Simulation summary

Task: estimate the r²SCAN result for a-Si0.65Zn0.35O1.65 (remark: a learned potential made the glass).
Answer: static relative permittivity ε_r 6.06

Task: estimate the r²SCAN result for amorphous Sn65Zn25Ga10 oxide (remark: a learned potential made the glass).
Answer: static relative permittivity ε_r 14.3

Task: estimate the r²SCAN result for a-Si0.7Ti0.21Al0.09O1.95 (remark: a learned potential made the glass).
Answer: static relative permittivity ε_r 5.30

Q: What does r²SCAN give for a-Zr0.59Y0.21Ti0.2O1.9 (remark: a learned potential made the glass)?
A: The static relative permittivity ε_r is 23.3.

Task: estimate the r²SCAN result for a-In0.1Ge0.23As0.35Se0.32 (remark: a learned potential made the glass).
Answer: static relative permittivity ε_r 17.3

Q: What does r²SCAN give for a-Sn0.49Zn0.44In0.07Ox (remark: a learned potential made the glass)?
A: The static relative permittivity ε_r is 15.4.

Task: estimate the r²SCAN result for a-In0.65Zn0.28Ga0.07Ox (remark: a learned potential made the glass).
Answer: static relative permittivity ε_r 14.9

Q: What does r²SCAN give for a-Zn0.52Ga0.22In0.2Sn0.06O1.27 (remark: a learned potential made the glass)?
A: The static relative permittivity ε_r is 13.3.

Task: estimate the r²SCAN result for amorphous Zr51Al25Si12Ta12 oxide (remark: a learned potential made the glass).
Answer: static relative permittivity ε_r 15.9

Q: What does r²SCAN give for amorphous Ge33Se44S23 (remark: a learned potential made the glass)?
A: The static relative permittivity ε_r is 7.61.

Q: What does r²SCAN give for a-Sn0.7Hf0.3O2 (remark: a learned potential made the glass)?
A: The static relative permittivity ε_r is 15.2.

Q: What does r²SCAN give for amorphous silicon aluminum oxynitride (Al/(Si+Al) = 0.37, N/(N+O) = 0.37) (remark: a learned potential made the glass)?
A: The static relative permittivity ε_r is 7.64.